Simulation summary

Task: estimate the rMS-RPBEl result for tantalum hafnium carbide (Ta<sub>2</sub>HfC) (space group P6<sub>3</sub>/mmc) (at 15 GPa).
Answer: calculated band gap 0.00 eV

Q: What does SOGGA give for CuTa2Sb3 (space group P-4m2)?
A: The bulk modulus is 148 GPa.

Q: What does PBEsol give for In3Sb2As (space group I4/mmm) (+0.8% uniaxial strain along [110])?
A: The volume is 25.8 Å³ per atom.

Q: What does r²SCAN+D3(BJ) give for TaPCl (space group Cm) (+2% biaxial strain in the (001) plane, other dimensions held)?
A: The mean distance to the nearest neighbour is 2.436 Å, the shortest distance from Ta to its first shell of neighbours is 2.428 Å and the longest distance from Ta to its first shell of neighbours is 2.729 Å.

Task: estimate the optB88-vdW result for scandium bismuth selenide (Sc<sub>5</sub>BiSe<sub>4</sub>) (space group Immm) (+1% biaxial strain in the (001) plane).
Answer: density of states within about 0.2 eV of the Fermi level 0.596 states/eV per atom

Task: estimate the rMS-RPBEl result for Sr2PtZn (space group R3m) (remark: doubtful).
Answer: mean Fermi velocity 4.580 10⁵ m/s

Task: estimate the PBEsol result for YFeGa (space group P4/nmm) (+2% biaxial strain in the (110) plane, other dimensions held).
Answer: density of states within about 0.2 eV of the Fermi level 0.801 states/eV per atom, energy relative to the unstrained cell 8.208 meV/atom and mean in-plane stress, positive in tension 3.663 GPa

Q: What does vdW-DF-cx give for ordered Mo<sub>0.75</sub>W<sub>0.25</sub>S<sub>3</sub> (space group Cm)?
A: The mean electron mass is 0.99 electron masses.